Computed values

| crystal | theory | remark | valence offset (film less substrate) [eV] | conduction offset (film less substrate) [eV] |
|---|---|---|---|---|
| film of tetragonal CdSiAs$_{2}$(110) on tetragonal InGaP$_{2}$(112) [zincblende (110)], fit 3 | r²SCAN+rVV10 with HSE06 band edges | not checked against measurements | 0.20 | -0.13 |
| film of hexagonal Na$_{3}$P(10$\bar{1}$0) on trigonal MgAl$_{2}$C$_{2}$(0001) | r²SCAN+rVV10 with HSE06 band edges | - | -0.13 | -1.49 |
| film of cubic Si(110) on tetragonal AgGaS$_{2}$(110) | HSE06 hybrid DFT | this method missed its lab check | 1.08 | -0.07 |
| I-42d ZnSiAs2(101) on I-42d CuGaSe2(101), fit 2 | r²SCAN+rVV10 with HSE06 band edges | this method missed its lab check | 0.58 | 0.91 |
| film of tetragonal AlInP$_{2}$(112) [zincblende (110)] on tetragonal Ga$_{2}$AsP(112) [zincblende (110)], fit 2 | r²SCAN+rVV10 with HSE06 band edges | not checked against measurements | -0.47 | -0.05 |
| film of rhombohedral BaGeF$_{6}$(10$\bar{1}$0) on cubic Lu$_{2}$Ti$_{2}$O$_{7}$(100) | r²SCAN+rVV10 with HSE06 band edges | - | -3.16 | 1.12 |
| Fd-3m Ge(110) on I-42d ZnSiAs2(110) | r²SCAN+rVV10 with HSE06 band edges | not checked against measurements | 0.84 | -0.18 |
| film of monoclinic SrBi$_{2}$O$_{4}$(100) on rhombohedral KDyS$_{2}$(10$\bar{1}$4) | r²SCAN+rVV10 with HSE06 band edges | 4f levels left out | -0.66 | -0.29 |
| film of 4H SiC(0001)A on hexagonal MoTe$_{2}$(0001) | r²SCAN+rVV10 with HSE06 band edges | - | -1.66 | 0.27 |
| film of tetragonal CdAs$_{2}$(100) on InSe(0001) (P$\bar{6}$m2) | r²SCAN+rVV10 with HSE06 band edges | - | 1.14 | 0.95 |
| InGaAs₂ (100) [zincblende (110)] deposited on BaSnF₆ (011̄2) | r²SCAN+rVV10 with HSE06 band edges | - | 6.17 | -1.02 |
| film of cubic GaSb(110) on tetragonal AlInAs$_{2}$(100) [zincblende (110)], fit 3 | r²SCAN+rVV10 | this method missed its lab check | 0.82 | -0.02 |
| P3121 BaZnO2(01-12) on Fm-3m RbI(100) | r²SCAN+rVV10 with HSE06 band edges | - | 0.15 | -0.47 |
| film of tetragonal CuAlSe$_{2}$(101) on hexagonal K$_{3}$Bi(10$\bar{1}$0) | r²SCAN+rVV10 with HSE06 band edges | - | -1.75 | 0.39 |
| film of orthorhombic Na$_{2}$S$_{5}$(110) on orthorhombic MgGeN$_{2}$(010) | r²SCAN+rVV10 with HSE06 band edges | - | 0.60 | -0.79 |
| film of monoclinic ScAl$_{3}$N$_{4}$(010) [wurtzite (11-20)] on rhombohedral ZnSnF$_{6}$(01$\bar{1}$2) | r²SCAN+rVV10 with HSE06 band edges | - | 2.59 | 1.30 |